In3Ga2P3As2 [R3m], under 2 GPa pressure by B3LYP => calculated bandgap energy 1.25 eV